{"formula": "beta-silicon nitride", "sg": "P6_3/m, #176", "case": "Va_N–B_Si, charge -1, spin 1/2, on the N site with 3 Si at a mean 1.73 Å, about Cs symmetry, nucleus: N with 3 Si at 1.73 to 1.74 Å, 4.3 Å from the atom with the most spin, mean of 2 alike", "xc": "HSE06 hybrid DFT", "remark": "this charge is never the stable one", "¹⁴N principal hyperfine coupling constant (smallest in magnitude) [MHz]": 3.89, "¹⁴N HFC principal value Aii (second largest in magnitude) [MHz]": 3.96, "largest-magnitude principal component of the nitrogen-14 hyperfine interaction [MHz]": 4.47, "core polarisation term of the ¹⁴N isotropic HFCC [MHz]": -0.02}
{"formula": "hydroxylated wurtzite ZnO(0001), with 5.6 bridging OH per nm²", "case": "reaction HfCl4 → HfCl3* + Cl*, 1.08 nm² cell", "xc": "rev-vdW-DF2//r2SCAN+rVV10", "remark": "r2SCAN+rVV10 missed its lab check on barriers; includes a rearrangement of the surface; the polar slab has an unscreened field", "barrier height measured from the adsorbed state [eV]": 0.48}
{"formula": "Au/h-BN (one Au atom, pristine unsupported monolayer)", "xc": "RPBE on r2SCAN+rVV10 geometries", "remark": "not checked against measurements", "energy barrier for passing through the monolayer from the landing site [eV]": 7.68}
{"formula": "the gas-phase reaction InCp → In + Cp", "xc": "PBE0-D3(BJ)", "length of the In-C bond to the dissociating ligand before dissociation [angstrom]": 2.616, "total WMBO to the leaving ligand": 1.14, "QTAIM charge of the leaving ligand in the reactant [e]": -0.53, "electronic bond dissociation energy without fragment relaxation [kJ mol⁻¹]": 349}
{"formula": "magnesium–mercury neutral-atom pair in isolation", "case": "most stable electronic state found, E = 0 for the dissociated atoms", "xc": "scalar-relativistic LDA", "remark": "not checked against measurements", "energy relative to the separated atoms at R = 1.2 Å [eV]": 52.55, "energy relative to the separated atoms at R = 1.3 Å [eV]": 35.11, "energy relative to the separated atoms at R = 1.4 Å [eV]": 23.71, "energy relative to the separated atoms at R = 1.5 Å [eV]": 16.18, "energy relative to the separated atoms at R = 1.6 Å [eV]": 11.12, "energy relative to the separated atoms at R = 1.8 Å [eV]": 5.242}
{"formula": "low-density a-InGaZnO4 (ρ = 5.24 g/cm³)", "case": "O atom (bonded to 1 In, 1 Ga and 1 Zn at 1.85 to 2.11 Å), pristine structure from quench run 7", "xc": "LAK on r2SCAN geometries", "remark": "such values missed their lab check; a learned potential made the glass", "¹⁷O quadrupole coupling C_Q (eQV_zz/h) [MHz]": 4.67}
{"formula": "AlN (aluminum nitride)", "sg": "P6_3mc, #186", "case": "ordered C-for-N substitution (1 per 8 N sites), wurtzite structure, neutral Al8N7C cell of symmetry Cm, in tension along [0001], other stresses relaxed", "xc": "r2SCAN meta-GGA", "remark": "the cell distorts with no load, and only one orientation of that was followed", "Al-C bond length (most elongated bond of this type) under a tensile strain of 0% [angstrom]": 1.943, "Al-C bond length (most elongated bond of this type) under a tensile strain of 1% [angstrom]": 1.953, "Al-C bond length (most elongated bond of this type) under a tensile strain of 2.5% [angstrom]": 1.970, "Al-C bond length (most elongated bond of this type) under a tensile strain of 3.1% [angstrom]": 1.979}
{"formula": "cleavage of chlorine from surface-bound SiHCl3, with SiHCl2 and Cl both staying adsorbed, on TaSi2(10-12) terminated by silicon", "xc": "RPBE//rev-vdW-DF2", "remark": "not checked against measurements", "energy of reaction with all species adsorbed separately [eV]": -0.50}